Calculated properties

the gas-phase dissociative electron attachment e⁻ + PH2(NiPr2) → PH2 + NiPr2⁻ | ωB97M-V//ωB97X-D3(BJ) (remark: not checked against measurements) | thermochemical threshold energy at 0 K 2.03 eV
CH3CH2OH* → CH3CHOH* + H* step on an Ir(111) slab with 2.5 Me-amd per nm² already adsorbed, 1.61 nm² cell, Me-amd: N,N'-dimethylacetamidinate | rev-vdW-DF2 (remark: this method missed its lab check on clean surfaces' barriers) | activation barrier from the adsorbed reactant 0.83 eV | reverse activation barrier from the separately adsorbed products 0.83 eV
corundum (aluminium oxide), (La_Al + H_i) complex, ground-state configuration in each charge state | DFT-HSE06 (remark: not checked against measurements) | lowest principal value of the elastic dipole (positive if it expands the crystal) (charge +1, Fermi level at the valence band top) 29.1 eV | middle principal value of the elastic dipole (positive if it expands the crystal) (charge +1, Fermi level at the valence band top) 34.4 eV | highest principal value of the elastic dipole (positive if it expands the crystal) (charge +1, Fermi level at the valence band top) 37.9 eV
product complex of the gas-phase protolysis Rh(CH2CHCHCH2)Cp + HI → Rh(CH2CHCHCH2)I + CpH, multiplicity: singlet | ωB97X-D3(BJ) | entropy at 298 K and 1 bar relative to the separated reactants -159.3 J/(mol K) | total Hirshfeld charge on the first reactant's atoms 0.29 e
solution-phase oxidation by ClO⁻ of the Si–Si linkage in SiH2F–SiH3 (a cluster mimicking silicon, with water as solvent), 3 additional explicit water molecules, 1 M etchant, stepwise oxidation | LC-ωPBE-D3(BJ)/SMD//B3LYP-D4 (remark: this method missed its lab check; rough, as its top isn't a saddle; only the oxidant's O transfer was searched, and its Cl transfer may be much faster) | Gibbs energy barrier at 25 °C (largest rise from the reactants or any minimum reached first) 51.2 kJ/mol | log10 of the Eyring rate per bond in s⁻¹ (25 °C, 1 mol/L of etchant) 3.8
α-cristobalite SiO2(101) with 4.9 single silanols per nm², band of the S-H stretch of SH bonded to Mo (one mode per cell) at the reacting site after the step O-MoCl4* + H2S → O-MoCl3(SH)* + HCl (earlier: MoCl5 binds at O-H and loses Cl as HCl), 1.6 nm² cell | rev-vdW-DF2 (remark: such values missed their lab check in r2SCAN+rVV10; the product may have lower forms) | harmonic wavenumber 2511 cm-1
reaction Ru(hfac)2(CO)2(g) + 5/3 O3(g) → Ru(s) + 2 CF3CHO(g) + 3 CF2O(g) + CO2(g) + 4 CO(g), hfac: hexafluoroacetylacetonate | r²SCAN+rVV10//rev-vdW-DF2 (remark: this method missed its lab check, putting depositions too far uphill) | electronic reaction energy -6.49 eV | reaction free energy with each gas at 1 bar (200 °C) -12.98 eV | reaction free energy with each gas at 1 bar (300 °C) -14.23 eV | reaction free energy with each gas at 1 bar (400 °C) -15.46 eV
bixbyite indium sesquioxide (space group Ia-3), Mg_In, In site surrounded by 6 O atoms averaging 2.19 Å away, m_tot(q = 0) = 1 μB, m_tot(q = -1) = 0 μB, q = -1 not in its ground-state configuration | HISS (remark: the same atoms are lower as another defect; the carrier changes its orbital on the way; such barriers missed their lab check, and real ones can be far lower) | classical capture barrier from the configuration-coordinate curves (electron capture at charge 0) 0.08 eV | Marcus capture barrier (electron capture at charge 0) 0.16 eV
Al3Hf (space group I4/mmm), 0.2 at.% excess Al, D022 structure | RPBE + dilute-defect thermodynamics (remark: the same calculation in r2SCAN missed its lab check on diffusion in compounds) | effective activation energy at 300 °C of diffusion by the Al vacancy, formation plus migration (along c) 3.52 eV | effective activation energy at 300 °C of diffusion by the Al antisite-vacancy pair, formation plus migration (along c) 4.34 eV | effective activation energy at 300 °C of diffusion by the Hf antisite-vacancy pair, formation plus migration (along c) 6.67 eV | effective activation energy at 300 °C of diffusion by the Al interstitial, formation plus migration (along c) 1.76 eV
HfZrO4 (hafnium zirconate) (space group Pc), (C_O + Ta_Hf) complex, polar orthorhombic phase, Hf and Zr in alternate (001) planes, charge 0, spin 1/2, on the O site with 2 Hf and 1 Zr at a mean 2.11 Å, about C1 symmetry, nucleus: O with 2 Zr at 2.03 to 2.15 Å and 1 Hf at 2.12 Å, 2.91 Å from the atom with the most spin | r²SCAN on HSE06 geometries (remark: this charge is never the stable one) | quadrupole coupling eQVzz/h of ¹⁷O 1.46 MHz | net spin on the atom (in its Voronoi cell) 0.020 electrons
TiN/o-Hf0.5Zr0.5O2/TiN stack in short circuit ((001)-oriented Pca2_1 film, N-terminated (111) electrodes), 8 cation planes thick, ordered alloy, rock-salt TiN strained to fit the film, abrupt single-domain model, polarization counted from cubic fluorite, with 1/2 O added and 1/2 H added for each outermost cation at its top interface, at the top electrode | LDA on r²SCAN+rVV10 geometries (remark: the same calculation in r2SCAN+rVV10 missed its lab check; an electrode reconstructed; includes any change in the interface's bonding) | change in the electron barrier on polarization switching (pointing away from the electrode minus toward it) 0.83 eV
cleavage of the Si–N bond of Si(NH2)2-NH in cyclic Si(NH2)2NH(SiH2NH)3, a cluster model for silicon nitride, by aqueous OH⁻, associative pathway, 3 additional explicit waters, etchant concentration 1 mol/L | ωB97M-V/SMD//B3LYP-D4 (remark: this method missed its lab check; ωB97M-V's Si-N barriers are far below those from measured etch rates) | gas-phase electronic part of the Gibbs energy barrier at 25 °C -36.1 kJ/mol | continuum solvation part of the Gibbs energy barrier at 25 °C 37.3 kJ/mol | zero-point part of the Gibbs energy barrier at 25 °C 10.8 kJ/mol | thermal enthalpy part of the Gibbs energy barrier at 25 °C -5.4 kJ/mol | entropic (-TΔS) part of the Gibbs energy barrier at 25 °C 67.1 kJ/mol
otherwise H-covered Ge(001)-2×1 under −1.5% in-plane strain, reaction Cl* + H* → HCl(g) (recombinative desorption) at neighbouring atoms of two dimers in one row (Ge-Cl and Ge-H), 2.48 nm² surface cell | HSE06-D3(BJ)//r²SCAN+rVV10 (remark: r2SCAN+rVV10 missed its lab check on barriers; no saddle was found) | activation barrier 2.36 eV | overall barrier (largest rise from any state to a later one, desorption included) 2.36 eV
amorphous oxide with a metal composition of In:Ga:Zn = 5:1:6, Zn atom (bonded to 4 O; 3.80 Å from the defect) at interstitial H (charge -1; as a hydroxyl; nearest metals Zn at 2.3 Å, Zn at 2.4 Å, Zn at 2.5 Å, In at 2.9 Å and Zn at 2.9 Å) | DFT-r2SCAN (remark: such values missed their lab check; a learned potential made the glass; it may ionize in a larger cell; metals trap two of the electrons, and in HSE06 such forms are almost never as stable as charge +1; includes a lasting rearrangement of the glass) | quadrupole coupling C_Q of ⁶⁷Zn 15.2 MHz | field-gradient asymmetry η 0.39
IrO2/o-Hf0.5Zr0.5O2/IrO2 stack in short circuit ((001)-oriented Pca2_1 film, O-terminated (100) electrodes), 8 cation planes thick, ordered alloy, rutile IrO2 strained to fit the film, abrupt single-domain model, polarization counted from cubic fluorite, with 1/2 O removed for each outermost cation at its top interface, polarized toward the top interface | r²SCAN+rVV10 (remark: not checked against measurements; an electrode reconstructed; the film became distorted at an interface) | out-of-plane polarization in the film's middle as a share of the bulk's 58 %
amorphous In-Zn oxide (In:Zn = 1:1), In atom (bonded to 5 O; 2.83 Å from the defect) at an O vacancy (charge +2; the missing O was bonded to 2 In and 2 Zn; nearest metals Zn at 2.4 Å, In at 2.5 Å, Zn at 2.7 Å, In at 2.8 Å and Zn at 2.9 Å) | LAK on r²SCAN geometries (remark: such values missed their lab check, which had only other elements; a learned potential made the glass) | quadrupole coupling C_Q of ¹¹⁵In -99 MHz
a-SiO2 between two Ru(0001) contacts (1.1 extra O/nm²), O atom (bonded to 1 Si at 1.61 Å and 1 Ru at 2.04 Å with an angle of 146°; 2.1 Å from the defect's centre; 2.0 Å into the amorphous SiO2 from the electrode's outer plane) at an O vacancy (3.8 Å into the amorphous SiO2 from the electrode's outer plane) in a stack | PBEsol ΔSCF on r²SCAN geometries (remark: atoms' shifts narrowly missed their lab check; one small model of the interface; the oxide's binding energies are probably too high) | core-level O 1s binding energy (from the Fermi level, calibrated to one measured line) 529.97 eV
trisilylamine adsorbed on bare Ni(111), coverage 1.20 per nm², intact | r²SCAN+rVV10 (remark: at best metastable, as a reacted form is lower in r2SCAN+rVV10) | shortest bond from adsorbate Si to surface Ni 2.24 Å | shortest bond from adsorbate N to surface Ni 2.12 Å | shortest bond from adsorbate H to surface Ni 1.54 Å | largest change in Si-H bond length on adsorption 0.246 Å | largest change in Si-N bond length on adsorption 0.061 Å
3C-SiC (space group F-43m), B on Si's site next to C on Si's site, in its lowest form at each charge | DFT-HSE06 (remark: not checked against measurements) | relaxation volume (charge +1, Fermi level at the valence band top) -12.8 Å³ | relaxation volume (charge +1, Fermi level at the conduction band bottom) -13.3 Å³ | slope of the formation energy with tensile biaxial strain in the (001) plane (charge +1, Fermi level at the valence band top, minimum over orientations) 229 meV/% | slope of the formation energy with tensile biaxial strain in the (001) plane (charge +1, Fermi level at the valence band top, maximum over orientations) 282 meV/% | slope of the formation energy with tensile strain under uniaxial stress along [110] (charge +1, Fermi level at the valence band top, minimum over orientations) 66 meV/% | slope of the formation energy with tensile strain under uniaxial stress along [110] (charge +1, Fermi level at the valence band top, maximum over orientations) 177 meV/%
V_O–F pair near the Al2O3/GaN(0001) heterointerface, depth 1.1 Å in a-Al2O3 from interface 2 with the N face (000-1) of GaN | DFT-HSE06 (remark: one site in one model; the defect moves or rebonds away from this site; not checked against measurements) | passivation reaction energy (negative if exothermic) exchanging atoms with F2 molecules (Fermi level at mid-gap of GaN) -5.94 eV | passivation reaction energy (negative if exothermic) from HF, releasing 1/2 H2 (Fermi level at mid-gap of GaN) -3.03 eV
amorphous oxide with a metal composition of In:Ga:Zn = 1:4:1, Ga atom (bonded to 5 O; 3.37 Å from the defect) at an O vacancy holding one H (charge +1; as H on metal; the missing O was bonded to 1 In, 2 Ga and 1 Zn; nearest metals Ga at 1.8 Å, In at 2.3 Å, Ga at 2.8 Å, Zn at 2.9 Å and Zn at 3.2 Å) | DFT-r2SCAN (remark: such values missed their lab check; a learned potential made the glass) | quadrupole coupling C_Q of ⁷¹Ga -11.5 MHz | field-gradient asymmetry η 0.54
trigonal HfSe2 (hafnium(IV) selenide) (space group P-3m1), cleavage along the (10-10) plane, 1T polytype, cleaved between atomic planes 1.08 Å apart, Se-terminated on both sides | r²SCAN+rVV10 (remark: not checked against measurements) | relaxed work of separation (both faces together, in the 1×1 cell) 1.503 J/m² | rigid work of separation (both faces together, unrelaxed) 2.07 J/m² | peak traction (in rigid separation) 13.8 GPa | opening at the peak traction 0.56 Å | rigid work of separation per broken bond 1.51 eV
zinc-blende cadmium(II) telluride, Os_Cd, net spin moment: 2 μB for charge 0, 3 μB for charge -1 | HISS (remark: the spin is unsure; this method missed its lab check) | transition level above valence band (0/-1) 1.45 eV | transition level below conduction band (0/-1) 0.40 eV
Be/Sn co-substituted wurtzite GaN with cation-site fractions of 25% Be and 25% Sn, 0 GPa, one Ga24Be12Sn12N48 quasirandom supercell, spatially uniform +P to −P switching through P6_3/mmc | DFT-PBEsol (remark: not checked against measurements) | switching barrier 342.7 meV per formula unit | energy of the reversed state relative to the start, with the dopants left in place 11.8 meV per formula unit | spontaneous polarization (half the charge switched along c) 132.7 μC/cm²
the gas-phase addition Mo((CH3)3CN)2Cl2 + BH3 → MoH(BH2NC(CH3)3)((CH3)3CN)Cl2 | transition-state theory with Eckart tunneling on ωB97M-V//ωB97X-D3(BJ) (remark: not checked against measurements; in ωB97M-V at 300 °C it's limited by collisions, so only an upper bound; overstated, as the saddle lies below the reactants; may be far slower at low pressure) | log10 of the reaction probability per collision (100 °C, high-pressure limit) 0.0 | log10 of the reaction probability per collision (200 °C, high-pressure limit) 0.0 | log10 of the reaction probability per collision (300 °C, high-pressure limit) 0.0 | log10 of the reaction probability per collision (400 °C, high-pressure limit) 0.0
NiSi (space group Pnma), free-standing 1.11 nm thick (001) film, 16 atomic layers, both faces Si-terminated and cut 0.59 Å above the next Ni layer, with 5.9 Cl atoms/nm² adsorbed in an ordered layer on the top face | PBEsol on rescaled r²SCAN geometries (remark: this method missed its lab check on elements' work functions) | work function (mean of the top and bottom faces) 4.80 eV
cubic Si (elemental silicon) (space group Fd-3m), palladium interstitial at the Lomer edge dislocation, Burgers vector 1/2⟨110⟩, line along ⟨110⟩, glide plane (001), core structure: 5/7 ring, one defect per 15.4 Å of line | DFT-r2SCAN (remark: the crystal between the cell's cores is strongly sheared) | distance from Pd to its nearest atom (at the core, charge 0) 2.38 Å | Löwdin charge of Pd (at the core, charge 0) 0.35 e | distance of its best site from the core's centre (charge 0) 2.5 Å | excess Voronoi volume of its best site in the clean core (charge 0) 12.8 %
non-crystalline InGaZnO4, In atom (neighbours O at 2.09, 2.12, 2.13 and 2.24 Å; H at 2.12 Å; nearest metal Ga at 3.27 Å; 2.12 Å from the defect) at an O vacancy holding one H (charge 0; as H on metal; the missing O was bonded to 3 In and 1 Zn; nearest metals Zn at 1.8 Å, In at 1.9 Å, In at 2.3 Å, In at 2.3 Å and Ga at 3.5 Å) | DFT-r2SCAN (remark: a learned potential made the glass; it may ionize in a larger cell; this form is never the stable one in HSE06) | net s spin on the atom (in its PAW sphere) 0.011 electrons | net p spin on the atom (in its PAW sphere) 0.014 electrons | net d spin on the atom (in its PAW sphere) 0.004 electrons
an SnS-type monolayer of SnGeSeTe (Ge and Te above, Sn and Se below), relaxed from a polar start | HSE06 on r²SCAN+rVV10 geometries (remark: not checked against measurements) | valence band maximum relative to the vacuum above (at 0.80 of the way from Γ to X) -4.687 eV | conduction band minimum relative to the vacuum above (at 0.11 of the way from Y to S) -3.482 eV
TiN/o-HfO2/TiN stack in short circuit ((001)-oriented Pca2_1 film, Ti-terminated (111) electrodes), 8 cation planes thick, rock-salt TiN strained to fit the film, abrupt single-domain model, polarization counted from cubic fluorite, with 1/2 O removed and 1/2 N added for each outermost cation at its top interface, at the top electrode | r²SCAN+rVV10 (remark: this method missed its lab check; a band edge is near the Fermi level in r2SCAN+rVV10, so carriers may spill into the film; includes any change in the interface's bonding) | effective screening length 0.117 Å
protolysis WO2Cl2 + (CH3)2NNH2 → WO2(CH3N(CH3)NH)Cl + HCl (gas phase) | ωB97M-V//ωB97X-D3(BJ) | Eckart tunneling factor at the highest transition state (100 °C) 1.3 | Eckart tunneling factor at the highest transition state (200 °C) 1.2 | Eckart tunneling factor at the highest transition state (300 °C) 1.1 | Eckart tunneling factor at the highest transition state (400 °C) 1.1
wurtzite aluminium nitride (space group P63mc), K_Al, charge -1, spin 1/2, about Cs symmetry, nucleus: Al with 4 N at 1.86 to 1.89 Å, 1.88 Å from the atom with the most spin, mean of 2 alike | DFT-HSE06 (remark: the isotropic part lacks core polarization) | isotropic ²⁷Al hyperfine coupling a -27.7 MHz | axial ²⁷Al hyperfine coupling b (A∥ = a + 2b) 0.72 MHz